{"compound": "uranium cobalt phosphide UCoP2", "space_group": "No. 129", "system": "(100) facet, 5.5 Å slab", "method": "DFT (r2SCAN)", "remark": "doubtful: the cell isn't fully relaxed", "DOS near E_F (about ±0.2 eV) [states/eV per atom]": 0.885, "spin polarization near E_F [%]": 36.20, "maximum site-projected spin moment [μB]": 2.403}
{"compound": "ZnAl3 intermetallic", "space_group": "No. 123", "system": "(110) facet, 4.0 Å slab", "method": "HISS", "work function [eV]": 4.4}
{"compound": "MgPtPdAl intermetallic", "space_group": "No. 216", "system": "(110) facet, 4.4 Å slab", "method": "HISS", "DOS near E_F (about ±0.2 eV) [states/eV per atom]": 0.375}
{"compound": "titanium hafnium tantalum selenide TiHf2TaSe8", "space_group": "No. 12", "method": "rVV10", "DOS near E_F (about ±0.4 eV) [states/eV per atom]": 0.394}
{"compound": "ScInS3", "space_group": "Cc", "system": "Cl substituting for S (next to 2 In and 1 Sc), 1 in 18", "method": "HSE06+D3(BJ)", "remark": "doubtful", "net spin magnetisation per cell [μB]": 0.000, "maximum site-projected spin moment [μB]": 0.000}
{"compound": "hafnium tin sulfide Hf2SnS6", "space_group": "No. 162", "system": "2D slab, 3-layer slab", "method": "HSE06+D3", "theoretical minimum direct band gap [eV]": 2.011}
{"compound": "barium gold germanide Ba2Au3Ge", "space_group": "No. 25", "method": "DFT-PBEsol", "DOS near E_F (about ±0.4 eV) [states/eV per atom]": 0.531}
{"compound": "CaTi3Bi4", "space_group": "Fmmm", "system": "Ta substituting for Ti (site 2 of 2), 1 in 12", "method": "DFT (LDA)", "remark": "doubtful: it includes the strain energy of another functional's geometry", "substitution energy [eV]": 1.1}
{"compound": "SrAuP", "space_group": "P63/mmc", "system": "(11-20) surface, 8.6 Å film", "method": "sX-LDA", "E_vac − E_VBM [eV]": 3.8}
{"compound": "BaAgSeF", "space_group": "No. 129", "system": "(100) facet, 6.5 Å slab", "method": "DFT-PBEsol", "theoretical electronic band gap [eV]": 1.1}
{"compound": "SiTe", "space_group": "No. 36", "system": "2D slab, 2-layer slab", "method": "HSE06+D3", "E_vac − E_VBM [eV]": 4.9}
{"compound": "indium gallium aluminum nitride In2Ga2Al3N7", "space_group": "No. 8", "method": "DFT (r2SCAN)", "theoretical largest energy gap near the Fermi level [eV]": 1.782, "theoretical occupied-unoccupied gap [eV]": 1.782}
{"compound": "Po2Bi2S", "space_group": "No. 166", "system": "2D slab, 1-layer", "method": "rev-vdW-DF2", "electron affinity χ [eV]": 4.5}
{"compound": "Ba2Pd4InSn3 intermetallic", "space_group": "No. 21", "system": "substitutional Zn on the Pd site (Zn(Pd)) (site 2 of 3), 1 of 12 replaced", "method": "PET-MAD-S 1.6 (machine-learned potential)", "substitution energy [eV]": 0.8}
{"compound": "orthorhombic Cu2GeSe3", "system": "substitutional P on the Cu site (P(Cu)), 1 of 10 replaced", "method": "vdW-DF-C09", "remark": "doubtful: it includes the strain energy of another functional's geometry", "substitution energy [eV]": 1.9}
{"compound": "Co2NiCu2 intermetallic", "space_group": "No. 166", "system": "(10-11) facet, 4.3 Å slab", "method": "vdW-DF2", "DOS near E_F (about ±0.2 eV) [states/eV per atom]": 1.094, "spin polarization near E_F [%]": -71.30, "maximum site-projected spin moment [μB]": 1.863}